optB88-vdW//r²SCAN+rVV10 gives the reaction O-H* + TiCl4 → O-TiCl3* + HCl on TiN(111) ending in a complete oxygen layer at the would-be nitrogen sites, with every third O atom bonded to H (surface cell area 0.93 nm²) (remark: not checked against measurements; a structure isn't fully relaxed) a reaction energy (from the separated reactants to the adsorbed products) of -0.62 eV, a reaction energy (from the separated reactants to the separated products) of -0.35 eV and a desorption energy of the gaseous product of 0.27 eV.

harmonic transition-state theory on rev-vdW-DF2 gives H₂O* + I* → HI* + OH* on Si-terminated tetragonal WSi₂(112) (remark: this method missed its lab check on barriers; a lower minimum lies just before the saddle) a log10 of the forward rate constant in s⁻¹ (200 °C, per site at unit coverages) of 10.7, a log10 of the forward rate constant in s⁻¹ (300 °C, per site at unit coverages) of 10.9 and a log10 of the forward rate constant in s⁻¹ (400 °C, per site at unit coverages) of 11.1.

PBE0-D3(BJ)//ωB97M-V gives the gas-phase reaction InBr3 + HF → InFBr2 + HBr (remark: not checked against measurements; the saddle lies below the separated products; a lower saddle may have been missed; the barrier from the reactants' complex may be much higher) an activation enthalpy at 298 K (one step, from separated reactants) of 29.6 kJ/mol.

r²SCAN predicts that a Ga atom (bonded to 4 O; to 5 O without the defect; 2.25 Å from the defect) at an O vacancy (charge 0; the missing O was bonded to 2 In and 1 Ga; nearest metals In at 1.6 Å, In at 1.8 Å, Ga at 2.2 Å, Ga at 3.6 Å and Ga at 3.7 Å) in indium gallium oxide (amorphous, 1 In per 1 Ga) (remark: such values missed their lab check; a learned potential made the glass) has a quadrupole coupling C_Q of ⁷¹Ga of -16.1 MHz and a field-gradient asymmetry η of 0.42.

transition-state theory on rev-vdW-DF2//r²SCAN+rVV10 gives the reaction O-H* + MoO2Cl2 → O-MoO2Cl* + HCl at a full inhibitor layer of ethanol (bound by EtOH + OH* → C2H5O* + H2O; 5.9 per nm²) on a-HfO₂ slab with 6.7 surface OH per nm² (in-plane cell area 1.19 nm², pressure of the gas 10 Pa) (remark: not checked against measurements; a surface atom is drawn up, over an unknown barrier; from a constrained structure, not a true saddle; one patch of a glass that a learned potential made; the separated products may be too high; the true top may be higher; with estimated vibrations) a log10 of the net rate per site in s⁻¹, ignoring competing reactions (250 °C) of -7.2, a log10 of the net rate per site in s⁻¹, ignoring competing reactions (400 °C) of -5.8 and a log10 of the net rate per site in s⁻¹, ignoring competing reactions (550 °C) of -4.8.

transition-state theory on optB88-vdW//r²SCAN+rVV10 (no better than guessing on published processes) gives the initial uptake of HfCl4 after the inhibitor bis(dimethylamino)dimethylsilane (100 Pa; a layer with a one-molecule gap in each cell wherever it stays) on disordered RuO2 layer on Ru(0001), with 3.8 OH per nm² (a model of ruthenium's native oxide) versus amorphous SiO2 with 4.1 OH per nm² (precursor gas at 10 Pa) (remark: r2SCAN+rVV10 missed its lab check on sticking probabilities; first steps on ideal surfaces, not a film's selectivity; one patch of a glass that a learned potential made; the slab has a lower form; this approach missed its lab check on selectivity; uptake on SiO2 may be too high; uptake on oxidised Ru is rough) a log10 of the uptake rate on oxidised Ru over that on SiO2 (150 °C) of 0.1, a log10 of the uptake rate on oxidised Ru over that on SiO2 (250 °C) of 0.5 and a log10 of the uptake rate on oxidised Ru over that on SiO2 (350 °C) of 1.0.

r²SCAN predicts that the Σ83 (119)[1-10] symmetric tilt grain boundary in fluorite CoSi2 (remark: not checked against measurements) has a work of cleaving the perfect crystal on the boundary's planes of 5.07 J/m².

HSE06 gives Bᵢ in wurtzite gallium nitride (charge state +3) (remark: from a small supercell, whose images affect the defect strongly) a distance from B to N (the 3 nearest N) of 1.50 Å, a stretching force constant between B and N (the 3 nearest N) of 13.1 eV/Å², a distance from B to Ga (the 3 nearest Ga) of 2.25 Å and a stretching force constant between B and Ga (the 3 nearest Ga) of 7.6 eV/Å².